| formula | symmetry | case | functional | remark | isotropic ⁷³Ge hyperfine coupling a [MHz] | axial ⁷³Ge hyperfine coupling b (A∥ = a + 2b) [MHz] |
|---|---|---|---|---|---|---|
| zinc-blende SiGe | F-43m, No. 216 | Si vacancy, an ordered alloy, charge -3, spin 1/2, about C2v symmetry, nucleus: Ge with 4 Si at 2.41 to 2.43 Å, 4.18 Å from the atom with the most spin, mean of 2 alike | PBEsol on HSE06 geometries | rough, as it's sensitive to the k-mesh; the isotropic part lacks core polarization | -4.22 | -1.34 |
| diamond-cubic Ge | Fd-3m | vacancy of Ge next to a vacancy of Ge, at the measured lattice, charge -2, spin 1, about C2h symmetry, nucleus: Ge with 4 Ge at 2.45 to 2.46 Å, 6.71 Å from the atom with the most spin, mean of 2 alike | PBEsol on HSE06 geometries | the ground state is unsure; probably depends on the cell's size; the isotropic part lacks core polarization | -4.11 | -0.18 |